Computed values

| crystal | space group | system | theory | result |
|---|---|---|---|---|
| Ru2TaY | P4/mmm | - | r2SCAN | formation energy from the elements -0.46 eV atom⁻¹ |
| BaTe3 | P-421m | - | HSE06 | calculated energy gap 1.52 eV |
| SnMg3Cs2P4 | Cm | - | r2SCAN | aa component of the lattice thermal conductivity tensor at 300 K (BTE with r2SCAN force constants) 1.54 W/m·K; κ_L along b at 300 K (r2SCAN, phonon BTE) 3.46 W/m·K; κ_ph ∥ c (300 K, BTE, r2SCAN) 2.06 W/m·K; phonon mean free path at 50% cumulative lattice thermal conductivity at 300 K (BTE, r2SCAN) 31.1 nm; directionally averaged lattice thermal conductivity κ_l at 300 K for a monoisotopic composition (Peierls–Boltzmann equation, r2SCAN) 2.36 W/m·K; fractional four-phonon contribution to the inverse lifetime of heat-carrying phonons at 300 K from Boltzmann transport theory at the r2SCAN level 9.5 % |
| PtAgPS2(100) surface | P21/c | - | r²SCAN+rVV10 | surface energy σ 0.23 J/m2 |
| Al4Fe5Si | P4/mmm | - | r2SCAN | width of the hyperbolic energy window 0.00 eV; chroma 5; perceptual lightness L* 75; a* 0.00; CIELAB yellow-blue coordinate b* 5.2; plasma energy (minimum over polarisation directions) 2.51 eV |
| V3LiO8(20-1) surface | P21/m | - | r2SCAN | surface energy σ 0.38 J/m2 |
| BeNi2Si | Fm-3m | - | r2SCAN | formation energy from the elements -0.52 eV atom⁻¹ |
| YNbO8Se2 | P21/c | - | r2SCAN | phonon mean free path at 50% cumulative lattice thermal conductivity at 300 K (BTE, r2SCAN) 5.5 nm; directionally averaged lattice thermal conductivity κ_l at 300 K for a monoisotopic composition (Peierls–Boltzmann equation, r2SCAN) 0.91 W/m·K; fractional four-phonon contribution to the inverse lifetime of heat-carrying phonons at 300 K from Boltzmann transport theory at the r2SCAN level 33.7 %; highest principal lattice thermal conductivity (LTC) at 300 K from an r2SCAN phonon BTE calculation 1.18 W/m·K |
| Ga4SnSb2Te | I-42m | - | r²SCAN+rVV10 | volume 29.0 A^3/atom |
| GaSc4S3 | I4/mmm | - | r2SCAN | r2SCAN resistivity of a square wire of width 8 nm at 300 K, including any spin-orbit correction 50.4 μΩ·cm; Drude momentum relaxation time of electrons at 300 K in r2SCAN, with any spin-orbit coupling correction included 18.1 fs; phonon contribution to the resistivity at 77 K from Ziman's formula with the r2SCAN functional and any spin-orbit coupling (SOC) correction 2.33 μΩ·cm; r²SCAN intraband plasma frequency with spin-orbit coupling correction, if any 3.39 eV; phonon-limited temperature coefficient of resistivity α (300 K) 0.391 % per K; r2SCAN electrical resistivity anisotropy ratio (max/min, including any SOC correction) 1.03 |
| Cu8Al | I4/mmm | (211) surface | r2SCAN | surface energy σ 1.74 J/m2 |
| Al6Ge5 | R-3c | - | DD-r²SCANH with spin-orbit coupling | calculated energy gap 0.75 eV |